Cu5As2 (#72), r²SCAN geometry, c < a < b setting
functional: LAK
Sharvin conductance per unit area through the (111) plane: 0.520 ×10¹⁵ S/m²

LiCu2Si (Fm-3m)
functional: TASK
remark: not checked against measurements
Sharvin conductance per unit area through the (001) plane: 0.802 ×10¹⁵ S/m²
Sharvin conductance per unit area through the (110) plane: 0.808 ×10¹⁵ S/m²
Sharvin conductance per unit area through the (111) plane: 0.833 ×10¹⁵ S/m²
orientation-averaged ballistic conductance per unit area: 0.815 ×10¹⁵ S/m²

VYB4 (#55), r²SCAN geometry, c < a < b setting
functional: r2SCAN + spin-orbit coupling
Sharvin conductance per unit area through the (001) plane: 0.206 ×10¹⁵ S/m²
Sharvin conductance per unit area through the (100) plane: 0.120 ×10¹⁵ S/m²
Sharvin conductance per unit area through the (010) plane: 0.170 ×10¹⁵ S/m²
Sharvin conductance per unit area through the (110) plane: 0.137 ×10¹⁵ S/m²
Sharvin conductance per unit area through the (101) plane: 0.190 ×10¹⁵ S/m²
Sharvin conductance per unit area through the (011) plane: 0.205 ×10¹⁵ S/m²

Pt2CaGe2 (#129)
functional: r2SCAN + spin-orbit coupling
remark: not checked against measurements; the lattice has imaginary phonons at 295 K in one or more functionals
Sharvin conductance per unit area through the (001) plane: 0.152 ×10¹⁵ S/m²
Sharvin conductance per unit area through the (100) plane: 0.625 ×10¹⁵ S/m²
Sharvin conductance per unit area through the (110) plane: 0.636 ×10¹⁵ S/m²
Sharvin conductance per unit area through the (101) plane: 0.581 ×10¹⁵ S/m²
Sharvin conductance per unit area through the (111) plane: 0.612 ×10¹⁵ S/m²
orientation-averaged ballistic conductance per unit area: 0.510 ×10¹⁵ S/m²

InPtLa (#189), structure optimized with r2SCAN
functional: LAK
Sharvin conductance per unit area through the (0001) plane: 0.490 ×10¹⁵ S/m²
Sharvin conductance per unit area through the (10-10) plane: 0.329 ×10¹⁵ S/m²
Sharvin conductance per unit area through the (11-20) plane: 0.328 ×10¹⁵ S/m²
Sharvin conductance per unit area through the (10-11) plane: 0.463 ×10¹⁵ S/m²

Ag2Ba (#191), structure optimized with r2SCAN
functional: PBEsol
Sharvin conductance per unit area through the (0001) plane: 0.231 ×10¹⁵ S/m²
Sharvin conductance per unit area through the (10-10) plane: 0.356 ×10¹⁵ S/m²
Sharvin conductance per unit area through the (11-20) plane: 0.358 ×10¹⁵ S/m²
Sharvin conductance per unit area through the (10-11) plane: 0.334 ×10¹⁵ S/m²

IrLaGe3 (#107), structure optimized with r2SCAN
functional: LAK
Sharvin conductance per unit area through the (001) plane: 0.380 ×10¹⁵ S/m²
Sharvin conductance per unit area through the (100) plane: 0.310 ×10¹⁵ S/m²
Sharvin conductance per unit area through the (110) plane: 0.305 ×10¹⁵ S/m²
Sharvin conductance per unit area through the (101) plane: 0.337 ×10¹⁵ S/m²
Sharvin conductance per unit area through the (111) plane: 0.318 ×10¹⁵ S/m²

Ni3Zr2Si4 (#64), geometry optimized at the r²SCAN level, axis convention a < c < b
functional: HSE06
Sharvin conductance per unit area through the (111) plane: 0.414 ×10¹⁵ S/m²

rock-salt lutetium bismuthide, structure optimized with r2SCAN
functional: LAK
remark: without dispersion, so weakly bound layers or chains may lie too far apart
Sharvin conductance per unit area through the (001) plane: 0.114 ×10¹⁵ S/m²
Sharvin conductance per unit area through the (110) plane: 0.117 ×10¹⁵ S/m²
Sharvin conductance per unit area through the (111) plane: 0.120 ×10¹⁵ S/m²

hcp Zn (P63/mmc)
functional: r2SCAN
remark: not checked against measurements
Sharvin conductance per unit area through the (0001) plane: 0.836 ×10¹⁵ S/m²
Sharvin conductance per unit area through the (10-10) plane: 0.709 ×10¹⁵ S/m²
Sharvin conductance per unit area through the (11-20) plane: 0.758 ×10¹⁵ S/m²
Sharvin conductance per unit area through the (10-11) plane: 0.766 ×10¹⁵ S/m²
orientation-averaged ballistic conductance per unit area: 0.794 ×10¹⁵ S/m²

Rh2KP2 (#139), structure optimized with r2SCAN
functional: LAK
Sharvin conductance per unit area through the (001) plane: 0.0685 ×10¹⁵ S/m²
Sharvin conductance per unit area through the (100) plane: 0.390 ×10¹⁵ S/m²
Sharvin conductance per unit area through the (110) plane: 0.384 ×10¹⁵ S/m²
Sharvin conductance per unit area through the (101) plane: 0.374 ×10¹⁵ S/m²
Sharvin conductance per unit area through the (111) plane: 0.376 ×10¹⁵ S/m²

La5Ni2Al3 (Cmcm), r2SCAN structure, axes b < c < a
functional: r2SCAN + spin-orbit coupling
Sharvin conductance per unit area through the (111) plane: 0.247 ×10¹⁵ S/m²

InAuLa (#189), structure optimized with r2SCAN
functional: HSE06
Sharvin conductance per unit area through the (0001) plane: 0.385 ×10¹⁵ S/m²
Sharvin conductance per unit area through the (10-10) plane: 0.196 ×10¹⁵ S/m²
Sharvin conductance per unit area through the (11-20) plane: 0.194 ×10¹⁵ S/m²
Sharvin conductance per unit area through the (10-11) plane: 0.353 ×10¹⁵ S/m²

Ru2YGe2 (#139), structure optimized with r2SCAN
functional: r2SCAN
Sharvin conductance per unit area through the (001) plane: 0.609 ×10¹⁵ S/m²
Sharvin conductance per unit area through the (100) plane: 0.433 ×10¹⁵ S/m²
Sharvin conductance per unit area through the (110) plane: 0.421 ×10¹⁵ S/m²
Sharvin conductance per unit area through the (101) plane: 0.470 ×10¹⁵ S/m²
Sharvin conductance per unit area through the (111) plane: 0.427 ×10¹⁵ S/m²

Li7Sn2 (Cmmm), r2SCAN structure, axes c < a < b
functional: LAK
Sharvin conductance per unit area through the (111) plane: 0.207 ×10¹⁵ S/m²

CaAl4 (#139), structure optimized with r2SCAN
functional: LAK
Sharvin conductance per unit area through the (001) plane: 0.253 ×10¹⁵ S/m²
Sharvin conductance per unit area through the (100) plane: 0.437 ×10¹⁵ S/m²
Sharvin conductance per unit area through the (110) plane: 0.440 ×10¹⁵ S/m²
Sharvin conductance per unit area through the (101) plane: 0.416 ×10¹⁵ S/m²
Sharvin conductance per unit area through the (111) plane: 0.430 ×10¹⁵ S/m²

Li8Pb3 (R-3m), r2SCAN structure
functional: r2SCAN + spin-orbit coupling
Sharvin conductance per unit area through the (0001) plane: 0.207 ×10¹⁵ S/m²
Sharvin conductance per unit area through the (10-10) plane: 0.344 ×10¹⁵ S/m²
Sharvin conductance per unit area through the (11-20) plane: 0.342 ×10¹⁵ S/m²
Sharvin conductance per unit area through the (10-11) plane: 0.340 ×10¹⁵ S/m²

Ba3Ir4Ge16 (I4/mmm), r2SCAN structure
functional: PBEsol
Sharvin conductance per unit area through the (001) plane: 0.243 ×10¹⁵ S/m²
Sharvin conductance per unit area through the (100) plane: 0.338 ×10¹⁵ S/m²
Sharvin conductance per unit area through the (110) plane: 0.332 ×10¹⁵ S/m²
Sharvin conductance per unit area through the (101) plane: 0.334 ×10¹⁵ S/m²
Sharvin conductance per unit area through the (111) plane: 0.331 ×10¹⁵ S/m²

C49 hafnium disilicide (#63), r²SCAN geometry, c < a < b setting
functional: PBEsol
Sharvin conductance per unit area through the (111) plane: 0.386 ×10¹⁵ S/m²

titanium nitride, structure optimized with r2SCAN
functional: LAK
Sharvin conductance per unit area through the (001) plane: 1.13 ×10¹⁵ S/m²
Sharvin conductance per unit area through the (110) plane: 1.26 ×10¹⁵ S/m²
Sharvin conductance per unit area through the (111) plane: 1.32 ×10¹⁵ S/m²

Zn3Ni2Ge (#227), structure optimized with r2SCAN
functional: PBEsol
Sharvin conductance per unit area through the (001) plane: 0.565 ×10¹⁵ S/m²
Sharvin conductance per unit area through the (110) plane: 0.579 ×10¹⁵ S/m²
Sharvin conductance per unit area through the (111) plane: 0.570 ×10¹⁵ S/m²

Bi2Nb3S6 (P63/mcm), r2SCAN structure
functional: HSE06
Sharvin conductance per unit area through the (0001) plane: 0.125 ×10¹⁵ S/m²
Sharvin conductance per unit area through the (10-10) plane: 0.239 ×10¹⁵ S/m²
Sharvin conductance per unit area through the (11-20) plane: 0.240 ×10¹⁵ S/m²
Sharvin conductance per unit area through the (10-11) plane: 0.240 ×10¹⁵ S/m²

NaCl-type zirconium monophosphide, structure optimized with r2SCAN
functional: LAK
Sharvin conductance per unit area through the (001) plane: 0.698 ×10¹⁵ S/m²
Sharvin conductance per unit area through the (110) plane: 0.795 ×10¹⁵ S/m²
Sharvin conductance per unit area through the (111) plane: 0.839 ×10¹⁵ S/m²

BaPd4B (Pnma), r2SCAN structure, axes b < a < c
functional: r2SCAN + spin-orbit coupling
Sharvin conductance per unit area through the (001) plane: 0.153 ×10¹⁵ S/m²
Sharvin conductance per unit area through the (100) plane: 0.329 ×10¹⁵ S/m²
Sharvin conductance per unit area through the (010) plane: 0.226 ×10¹⁵ S/m²
Sharvin conductance per unit area through the (110) plane: 0.271 ×10¹⁵ S/m²
Sharvin conductance per unit area through the (101) plane: 0.300 ×10¹⁵ S/m²
Sharvin conductance per unit area through the (011) plane: 0.218 ×10¹⁵ S/m²

Ru5Si3 (#55), r²SCAN geometry, c < a < b setting
functional: HSE06
Sharvin conductance per unit area through the (111) plane: 0.489 ×10¹⁵ S/m²

B20 CoSi (P213), r2SCAN structure
functional: PBEsol
Sharvin conductance per unit area through the (001) plane: 0.0742 ×10¹⁵ S/m²
Sharvin conductance per unit area through the (110) plane: 0.0749 ×10¹⁵ S/m²
Sharvin conductance per unit area through the (111) plane: 0.0767 ×10¹⁵ S/m²

AgCsCl3 (#139), structure optimized with r2SCAN
functional: PBEsol
remark: without dispersion, so weakly bound layers or chains may lie too far apart
Sharvin conductance per unit area through the (001) plane: 0.0597 ×10¹⁵ S/m²
Sharvin conductance per unit area through the (100) plane: 0.126 ×10¹⁵ S/m²
Sharvin conductance per unit area through the (110) plane: 0.121 ×10¹⁵ S/m²
Sharvin conductance per unit area through the (101) plane: 0.117 ×10¹⁵ S/m²
Sharvin conductance per unit area through the (111) plane: 0.120 ×10¹⁵ S/m²

PtLi2 (#191), structure optimized with r2SCAN
functional: r2SCAN
remark: the lattice has imaginary phonons at 295 K in one or more functionals
Sharvin conductance per unit area through the (0001) plane: 0.873 ×10¹⁵ S/m²
Sharvin conductance per unit area through the (10-10) plane: 0.326 ×10¹⁵ S/m²
Sharvin conductance per unit area through the (11-20) plane: 0.317 ×10¹⁵ S/m²
Sharvin conductance per unit area through the (10-11) plane: 0.726 ×10¹⁵ S/m²

Al2RhLi (#225)
functional: r2SCAN
remark: not checked against measurements
Sharvin conductance per unit area through the (001) plane: 0.900 ×10¹⁵ S/m²
Sharvin conductance per unit area through the (110) plane: 0.886 ×10¹⁵ S/m²
Sharvin conductance per unit area through the (111) plane: 0.899 ×10¹⁵ S/m²
orientation-averaged ballistic conductance per unit area: 0.896 ×10¹⁵ S/m²

PbAgLu (#189), structure optimized with r2SCAN
functional: PBEsol
Sharvin conductance per unit area through the (0001) plane: 0.133 ×10¹⁵ S/m²
Sharvin conductance per unit area through the (10-10) plane: 0.0730 ×10¹⁵ S/m²
Sharvin conductance per unit area through the (11-20) plane: 0.0726 ×10¹⁵ S/m²
Sharvin conductance per unit area through the (10-11) plane: 0.122 ×10¹⁵ S/m²

AlPd2 (#62), geometry optimized at the r²SCAN level, axis convention b < a < c
functional: HSE06
Sharvin conductance per unit area through the (111) plane: 0.590 ×10¹⁵ S/m²

Ba3Ga2Al3 (P63/mmc), r2SCAN structure
functional: PBEsol
Sharvin conductance per unit area through the (0001) plane: 0.276 ×10¹⁵ S/m²
Sharvin conductance per unit area through the (10-10) plane: 0.222 ×10¹⁵ S/m²
Sharvin conductance per unit area through the (11-20) plane: 0.222 ×10¹⁵ S/m²
Sharvin conductance per unit area through the (10-11) plane: 0.242 ×10¹⁵ S/m²